{"compound": "a-InGaZnO (In:Ga:Zn = 2:3:1)", "system": "O atom (bonded to 1 In, 1 Ga and 1 Zn at 1.82 to 2.08 Å), defect-free, quenched sample 8", "method": "r²SCAN", "remark": "such values missed their lab check; a learned potential made the glass", "C_Q(¹⁷O) [MHz]": 5.46, "η (EFG)": 0.19}
{"compound": "amorphous indium-zinc oxide (1:2 In:Zn)", "system": "O atom (bonded to 1 In and 3 Zn; 3.46 Å from the defect) at an O vacancy (charge 0; the missing O was bonded to 2 In and 2 Zn; nearest metals Zn at 1.5 Å, Zn at 1.6 Å, In at 2.3 Å, In at 2.6 Å and Zn at 2.9 Å)", "method": "HSE06 on r2SCAN geometries", "remark": "such values missed their lab check; a learned potential made the glass", "C_Q(¹⁷O) [MHz]": 2.18}